Computed values

| Formula | Symmetry | System | Method | Remark | Result |
|---|---|---|---|---|---|
| Al4Se3S2 | C2/m, No. 12 | - | BEEF-vdW | - | V/N 20.2 Å³/atom |
| Pb3S2Se | I4/mmm | at 4 GPa | HSE12 | - | calculated band gap 0.69 eV |
| NaHS | I4/m, No. 87 | biaxially strained by -1.2% in the (001) plane | PBE0 | - | calculated lowest direct band-gap energy E_dir 4.707 eV |
| Nb2WCN2 | Amm2 | - | HSE06 | - | calculated band gap 0.00 eV |
| HfCu4Ga | F-43m, No. 216 | - | HISS+SOC | - | frequency of the lowest Γ-point optical mode (negative values denote imaginary frequencies) 81.68 cm^-1 |
| ZrAuAl2 | P4/mmm, No. 123 | - | PBEsol | - | formation energy per atom -0.61 eV/atom |
| Ba3As2 | P-3m1 | - | N12 | - | formation energy per atom -0.88 eV/atom |
| Sr2AgGa | P4/mmm, No. 123 | - | r2SCAN | - | crystallographic density D_x 4.973 g/cm3; mean distance to the closest neighbouring atom 3.367 Å; cell length a 3.816 Å; unit cell dimension c 8.092 Å; ⟨d_NN⟩ (Ga site, 8-fold coordination) 3.361 Å |
| CuPtF6 | R-3, No. 148 | uniaxial ε_[0001] = +2%, ε_⊥ = 0 | SevenNet-0 (machine-learned potential) | without LO-TO splitting | maximum zone-center phonon frequency (no LO-TO splitting) 514 cm^-1 |
| YLuO3 | Pnma, No. 62 | biaxially strained by +1.5% in the (001) plane | PBEsol | - | calculated band gap 4.20 eV |
| MnAg2AuS4 | I-42m | - | PBEsol | - | D(E) averaged from about 0.4 eV below to about 0.4 eV above E_F 0.440 states/eV per atom; spin polarisation near the Fermi level 44.07 %; highest phonon frequency at q = 0 for the cell used in the calculation 400.6 cm^-1; maximum atom-resolved spin moment 1.973 μB |
| NbRuCo2 | P4/mmm, No. 123 | [001]–[110] shear strain: +3% | WC | - | D(E) averaged from about 0.2 eV below to about 0.2 eV above E_F 1.046 states/eV per atom; average Fermi velocity 3.280 10⁵ m/s |
| In2BaCl2Br2 | C2/m | - | rVV10 | - | m_h* (harmonic average over directions) 1.155 m₀; G_VRH 4.63 GPa; isotropic Young's modulus in the Voigt–Reuss–Hill (VRH) scheme 12.68 GPa; Poisson's ratio (Voigt–Reuss–Hill average) 0.370; speed of sound (longitudinal, polycrystalline) 2.397 km s⁻¹ |
| BaTe3 | C2/m, No. 12 | - | LDA | - | V/N 34.2 Å³/atom |
| wurtzite BeTe | P63mc | +1.2% biaxial strain in the (0001) plane | PET-MAD-S 1.6 (machine-learned potential) | - | E(ε) − E(0) 2.638 meV/atom; mean in-plane stress (negative in compression) 1.516 GPa |
| NaAgO | Cmme, No. 67 | - | PBEsol | - | formation energy per atom -0.77 eV/atom |